Computed values

monolayer h-BN on AuAl2(111) was studied in r2SCAN+rVV10, where its unrelaxed work of adhesion equals 0.337 J/m², its equilibrium interlayer distance deq equals 3.19 Å, its work function Φ of the contact equals 4.343 eV and its change in E_vac after adding the 2D layer equals -0.882 eV. monolayer HfNI stacked on monolayer ZrNBr was studied in r2SCAN+rVV10 with HSE06 band edges, where its conduction band offset (HfNI relative to ZrNBr) equals 0.588 eV.